Task: estimate the r2SCAN+U+rVV10 result for LiMnCl4 (space group P-1).
Answer: Bader partial charge averaged over Li sites 0.91 e, Bader partial charge averaged over Mn sites 1.60 e and Bader partial charge averaged over Cl sites -0.63 e

Task: estimate the r2SCAN+rVV10 result for Au2InBi2 (space group P63/mmc).
Answer: Bader partial charge averaged over Au sites -0.70 e, Bader partial charge averaged over In sites 0.60 e and Bader partial charge averaged over Bi sites 0.40 e

Q: What does r2SCAN meta-GGA give for MgPd6Te2 (space group P-62m)?
A: The Bader partial charge averaged over Mg sites is 1.58 e, the Bader partial charge averaged over Pd sites is -0.34 e and the Bader partial charge averaged over Te sites is 0.24 e.

Q: What does r2SCAN+rVV10 give for C10H10BrNO3S (space group P-1)?
A: The Bader partial charge averaged over C sites is 0.14 e, the Bader partial charge averaged over H sites is 0.09 e, the Bader partial charge averaged over O sites is -1.31 e, the Bader partial charge averaged over N sites is -1.39 e, the Bader partial charge averaged over S sites is 3.12 e and the Bader partial charge averaged over Br sites is -0.09 e.

Q: What does r2SCAN+rVV10 give for CsAgS (space group Cmcm)?
A: The Bader partial charge averaged over Cs sites is 0.78 e, the Bader partial charge averaged over Ag sites is 0.18 e and the Bader partial charge averaged over S sites is -0.97 e.

Task: estimate the r2SCAN+rVV10 result for thallium hexachlorostannate (space group Fm-3m).
Answer: Bader partial charge averaged over Tl sites 0.80 e, Bader partial charge averaged over Sn sites 2.13 e and Bader partial charge averaged over Cl sites -0.62 e

Q: What does r2SCAN meta-GGA give for MgZnSi2P4 (space group I-4)?
A: The Bader partial charge averaged over Mg sites is 1.62 e, the Bader partial charge averaged over Zn sites is 0.68 e, the Bader partial charge averaged over Si sites is 2.12 e and the Bader partial charge averaged over P sites is -1.64 e.

Q: What does r2SCAN meta-GGA give for Ca2RhCu2 (space group Immm)?
A: The Bader partial charge averaged over Ca sites is 1.32 e, the Bader partial charge averaged over Rh sites is -1.39 e and the Bader partial charge averaged over Cu sites is -0.62 e.